DFT results

4H-silicon carbide (space group #186), defect pair of silicon-site magnesium and silicon-site magnesium, 4H polytype, charge +1, spin 5/2, on the hexagonal site of Si and the quasi-cubic site of Si, about Cs symmetry, nucleus: C with 3 Si at 1.84 to 1.86 Å and 1 Mg at 2.11 Å, 3.46 Å from the atom with the most spin, mean of 2 alike; HSE06; principal ¹³C hyperfine value (smallest in size): -0.65 MHz; principal ¹³C hyperfine value (middle in size): -1.12 MHz; principal ¹³C hyperfine value (largest in size): 25.2 MHz; core-polarization part of the isotropic ¹³C hyperfine coupling: -10.4 MHz
C (space group Fd-3m), In on C's site, charge +1, spin 1, about C3v symmetry, nucleus: C with 4 C at 1.52 to 1.55 Å, 2.28 Å from the atom with the most spin, mean of 6 alike; HSE06; principal ¹³C hyperfine value (smallest in size): 8.74 MHz; principal ¹³C hyperfine value (middle in size): 8.89 MHz; principal ¹³C hyperfine value (largest in size): 17.2 MHz; core-polarization part of the isotropic ¹³C hyperfine coupling: -2.74 MHz